First-principles data

Within r2SCANh, tetragonal Ag2BeSiS4 (space group #82) is found to have a magnetic moment of 0.00 μB/atom.
Within r2SCAN, LiCa2H4 (space group I4/mmm) is found to have a magnetic moment of 0.14 μB/atom.
Ca2PdAu (space group Fm-3m) was studied in r2SCAN, where its magnetic moment equals 0.00 μB/atom.
cubic double perovskite Ba2ScTaO6 was studied in r2SCAN, where its magnetic moment equals 0.00 μB/atom.
tetragonal Ba2GeP4 (space group #122) was studied in r2SCAN, where its magnetic moment equals 0.00 μB/atom.
Within HSE06, Sm4Fe3TiO12 (space group P-1) (remark: 4f moments left out) is found to have a magnetic moment of 0.20 μB/atom.
Within r2SCAN, Co3Pt4Cu (space group P4/mmm) is found to have a magnetic moment of 0.95 μB/atom.
hexagonal NaAgTe (space group #194) was studied in r2SCAN, where its magnetic moment equals 0.00 μB/atom.
Within r2SCAN, EuO (space group Fm-3m) is found to have a magnetic moment of 3.49 μB/atom. In experiments on it, the saturation moment per atom is 3.5 μB (NaCl type, 0 K).
Within r2SCAN, trigonal AlSbSiO6 (space group #149) is found to have a magnetic moment of 0.00 μB/atom.
Zr10Pb3Bi5 (space group P-62m) was studied in r2SCAN, where its magnetic moment equals 0.00 μB/atom.
Within HSE06, Pb2LaSbO6 (space group R3) is found to have a magnetic moment of 0.00 μB/atom.
Within r2SCAN, β-MnB4O7 is found to have a magnetic moment of 0.00 μB/atom.
Within r2SCAN, orthorhombic Ce4Ni3Pt (space group #25) is found to have a magnetic moment of 0.52 μB/atom.
monoclinic Na2CrBr4 (space group #12) was studied in r2SCAN+rVV10, where its magnetic moment equals 0.00 μB/atom.
orthorhombic NaYMn2O6 (space group #26) was studied in r2SCAN, where its magnetic moment equals 0.00 μB/atom.
triclinic PmMg9Cd6Bi11 (space group #1) was studied in r2SCAN (remark: 4f moments left out), where its magnetic moment equals 0.00 μB/atom.
Within PBE, Cs2KTbF6 (space group Fm-3m) (remark: 4f moments left out) is found to have a magnetic moment of 0.00 μB/atom.
BaAuBr (space group Pnma) was studied in r2SCAN+rVV10, where its magnetic moment equals 0.00 μB/atom.
hexagonal RuSb (space group #194) was studied in r2SCAN, where its magnetic moment equals 0.00 μB/atom.
trigonal Ga2ZrBr6 (space group #147) was studied in r2SCAN+rVV10, where its magnetic moment equals 0.00 μB/atom.
rhombohedral La3Mn2Fe3O12 (space group #146) was studied in PBE+U (remark: the magnetic order is undecided), where its magnetic moment equals 0.15 μB/atom.
Fr2Rb2OBr2 (space group Pbam) was studied in r2SCAN+rVV10, where its magnetic moment equals 0.00 μB/atom.
monoclinic LiBO2 (space group #4) was studied in HSE06, where its magnetic moment equals 0.00 μB/atom.